| Crystal | Symmetry | Case | Method | Remark | Result |
|---|---|---|---|---|---|
| Sr8Pt4Cu12PbAs15 | I-4m2 | - | r2SCAN+rVV10 | - | density of states within about 0.4 eV of the Fermi level 0.360 states/eV per atom |
| Ga3Bi | P4mm | Ge substituting for Ga (next to 4 Bi and 4 Ga), 1 in 24 | HSE03 | - | density of states within about 0.4 eV of the Fermi level 0.416 states/eV per atom |
| monoclinic CoFeMnPd8 | #8 | - | MVS | - | density of states within about 0.4 eV of the Fermi level 0.693 states/eV per atom; spin polarisation near the Fermi level -49.94 %; largest spin moment on one atom 4.118 μB |
| tetragonal N2ScZr | #123 | - | r2SCAN | doubtful | density of states within about 0.4 eV of the Fermi level 0.226 states/eV per atom |
| rhombohedral O8SrTi4 | #166 | Zr_Ti center (site 1 of 2), on 1 of 8 sublattice sites | r2SCAN+rVV10 | - | density of states within about 0.4 eV of the Fermi level 0.578 states/eV per atom |
| orthorhombic ordered YGa0.75Al0.25 | #25 | V_Y^{0} center (next to 2 Al and 5 Ga), periodic cell with 32 atoms | r2SCAN+SOC | doubtful: the average over energy may be far from the value at the Fermi level itself, and can even change the other way | density of states within about 0.4 eV of the Fermi level 0.720 states/eV per atom |
| Mg3Y2Co2 | Cmmm | neutral Y vacancy, 35-atom cell | GAM | - | density of states within about 0.4 eV of the Fermi level 0.843 states/eV per atom; spin polarisation near the Fermi level -29.70 %; net spin moment of the cell 8.694 μB; largest spin moment on one atom 1.550 μB |
| 1T-hafnium ditelluride | #164 | Ca_Hf center, on 1 of 9 sublattice sites | vdW-DF-C09 | - | density of states within about 0.4 eV of the Fermi level 0.282 states/eV per atom |
| orthorhombic Al6Cu5Ni | #65 | - | optB86b-vdW | - | density of states within about 0.4 eV of the Fermi level 0.239 states/eV per atom |
| tetragonal AgAl3Ni2 | #123 | Ni_Ag^{0} center, periodic cell with 24 atoms | LDA | - | density of states within about 0.4 eV of the Fermi level 0.370 states/eV per atom |
| D022 vanadium trialuminide | - | - | BEEF-vdW | - | density of states within about 0.4 eV of the Fermi level 0.297 states/eV per atom |
| Hf2S3Se3Ta | - | vanadium at the Ta position in a sheet, doped with 25% vanadium | v2-sregTM | - | density of states within about 0.4 eV of the Fermi level 0.354 states/eV per atom; spin polarisation near the Fermi level 13.72 %; net spin moment of the cell 2.138 μB; largest spin moment on one atom 1.847 μB |